Simulation summary

Within PET-OMat-S (machine-learned potential), InAg₆Ni₃Sb [Cm] (remark: doubtful: the cell and its end members may not have kept one structure) is found to have an E_mix (ref. Ni₃Ag₆In₂ and Ni₃Ag₆Sb₂, both C2/m) of -0.607 meV atom⁻¹.